DFT results

G0W0@r2SCAN gives CdInAlO4 (Cmcm) a calculated Eg,dir − Eg (G0W0, no excitonic effects) of 0.18 eV.